DFT results

PBEsol+DMFT run on monoclinic CoFe3 in #10 finished: largest lasting magnetic moment of any d shell in the paramagnetic regime = 1.884 μ_B, largest instantaneous d-electron local moment = 2.400 μ_B
PBEsol+DMFT run on orthorhombic AlTiO3 in #62, (001) biaxial strain, ε = +4.5% finished: largest lasting magnetic moment of any d shell in the paramagnetic regime = 0.969 μ_B, largest instantaneous d-electron local moment = 1.311 μ_B
PBEsol+DMFT run on tetragonal MnSiAl2 in #139 finished: largest lasting magnetic moment of any d shell in the paramagnetic regime = 1.611 μ_B, largest instantaneous d-electron local moment = 2.368 μ_B, mass enhancement factor = 3.181
PBEsol+DMFT run on cubic V4N in #221, constrained to the Mn4N lattice finished: largest lasting magnetic moment of any d shell in the paramagnetic regime = 0.259 μ_B, largest instantaneous d-electron local moment = 1.899 μ_B, mass enhancement factor = 1.286